Ga-substituted m-phase Hf0.5Zr0.5O2 (P21/c) with a Ga cation fraction of 12.5% and a compensating O-vacancy fraction of 3.12% (εxx = εyy = 0% referred to the polar phase's (111) plane, this phase's own lowest-energy orientation, one SQS realization, Hf14Zr14Ga4O62) was studied in r2SCAN+rVV10 (remark: the monoclinic phase is strongly distorted), where its effective coordination number of O equals 3.1 and its mean bond length of O equals 2.096 Å.
The Cr_i defect in cubic boron arsenide (F-43m, #216) (uncharged defects, concentration 1×10^20 cm^-3) was studied in r2SCAN + T-matrix and Boltzmann transport (remark: this method missed its lab check), where its lattice thermal conductivity at 300 K (free paths limited by boundaries to 20 nm) equals 15.0 W/(m K), its lattice thermal conductivity at 300 K (free paths limited by boundaries to 100 nm) equals 32.3 W/(m K) and its lattice thermal conductivity at 300 K (free paths limited by boundaries to 1000 nm) equals 58.1 W/(m K).
the gas-phase reaction Cu(dmae)2 → Cu(dmae) + dmae (dmae: 2-dimethylaminoethoxo) was studied in PBE0-D3(BJ), where its Cu-O distance to the leaving ligand in the reactant equals 1.865 Å, its Cu-N distance to the leaving ligand in the reactant equals 2.063 Å, its total Wiberg-Mayer bond order to the leaving ligand equals 0.64, its Bader charge on the leaving ligand in the reactant equals -0.55 e and its electronic dissociation energy to unrelaxed fragments equals 413 kJ/mol.
the gas-phase dissociative electron attachment e⁻ + AlMe2(NHMe) → AlMe(NHMe) + CH3⁻ was studied in r2SCAN-D4//ωB97X-D3(BJ) (remark: not checked against measurements), where its thermochemical threshold energy at 0 K equals 3.41 eV.
V_O near the a-Al2O3/a-InGaZn4O7 interface (0.2 Å into the amorphous Al2O3 from interface 1, at a site bonded to 1 Al + 1 Ga + 2 Zn, Fermi level at the VBM of amorphous InGaZn4O7, against O2 molecules) was studied in HISS (remark: one site in one model; not converged with the cell's size; not checked against measurements), where its formation energy (charge 0) equals 5.30 eV.
Within HSE06, the O_i–H_i center in cubic yttria (global-minimum configuration found for each charge state) (remark: not checked against measurements) is found to have a lowest principal value of the elastic dipole (positive if it expands the crystal) (charge -1, Fermi level at the valence band top) of 5.0 eV, a middle principal value of the elastic dipole (positive if it expands the crystal) (charge -1, Fermi level at the valence band top) of 7.0 eV and a highest principal value of the elastic dipole (positive if it expands the crystal) (charge -1, Fermi level at the valence band top) of 14.7 eV.
Within transition-state theory on HSE06-D3(BJ)//r2SCAN+rVV10, bis(cyclopentadienyl)ruthenium adsorbed on hydroxylated (-111) surface of monoclinic ZrO2, with 4.5 bridging OH groups per nm² (1.33 nm² of surface per supercell) (remark: not checked against measurements) is found to have a Arrhenius activation energy of molecular desorption (250 °C) of 0.95 eV, a log10 of the rate constant of molecular desorption in s⁻¹ (150 °C) of 5.3, a log10 of the rate constant of molecular desorption in s⁻¹ (250 °C) of 7.5, a log10 of the rate constant of molecular desorption in s⁻¹ (350 °C) of 9.0 and a log10 of the rate constant of molecular desorption in s⁻¹ (450 °C) of 10.0.
Within r2SCAN ΔSCF on r2SCAN+rVV10 geometries, an O atom (bonded to C, and to Zn of the surface) of intact adsorbed Mo(CO)6 on bare non-crystalline InGaZnO4 (surface concentration Γ = 0.86 nm⁻²) (remark: its lab check passed, but had no case like this; one small patch, and a learned potential made the glass) is found to have a core-level O 1s binding energy (from the vacuum level of the adsorbate-free surface, calibrated to one measured line) of 539.71 eV, a core-level O 1s binding-energy shift (relative to the substrate's own line) of 3.68 eV, an initial-state part of the O 1s shift (relative to the substrate's own line) of 3.08 eV and a final-state (screening) part of the O 1s shift (relative to the substrate's own line) of 0.60 eV.